DFT results

## In5P2As2Sb (I-4m2)
r²SCAN results
formation energy: -0.3 eV per atom

## Ti4WCo5 (P4/mmm)
GGA-PBEsol results
formation energy: -0.3 eV per atom

## BaGeF4 (P4/mmm)
MS1 results
formation energy: -2.8 eV per atom

## Hf3Te2SH3Br3 (Cm)
rVV10 results
formation energy: -1.1 eV per atom

## BaB2SiSe6 (P1)
optB86b-vdW results
remark: doubtful: it includes the strain energy of another functional's geometry
formation energy: -0.7 eV per atom

## BaCaTi2O6 (R3)
r²SCAN results
formation energy: -3.3 eV per atom

## W2ZrTiN4 (P3m1)
GGA-PBEsol results
formation energy: -1.0 eV per atom

## BeCd4Se5 (R3m)
r²SCAN+D4 results
formation energy: -0.7 eV per atom

## Ti5Pd (P4/mmm)
PET-OMAD-S (machine-learned potential) results
remark: doubtful: it relaxed to a cell whose proportions differ from the given one's by over 8%
formation energy: -0.2 eV per atom

## CoIr2NiSi2 (I-4)
r²SCAN+rVV10 results
formation energy: -0.4 eV per atom

## GaAl3B2As6 (P3m1)
r²SCAN results
formation energy: -0.2 eV per atom

## YRuO3 (Pnma)
MACE-MPA-0 (machine-learned potential) results
formation energy: -2.3 eV per atom